First-principles data

1. Ta2AlC [P63/mmc], Os migration by the vacancy mechanism, on Al's site, paired with a vacancy of Al: RPBE on r2SCAN geometries (remark: not checked against measurements; a lower resting form in this method isn't counted; the host rearranges differently round the pair and the lone vacancy) solute–vacancy binding enthalpy at 0 K (positive when the pair is bound) 0.02 eV
2. TiAl3 [I4/mmm], V migration by the vacancy mechanism, starting from V on Al's site and a vacancy of Al, whose lowest pair has V moved to Ti's site: PBEsol on r2SCAN geometries (remark: not checked against measurements; a lower, disordered structure isn't counted; the host rearranges differently round the pair and the lone vacancy) solute–vacancy binding enthalpy at 0 K (positive when the pair is bound) 0.26 eV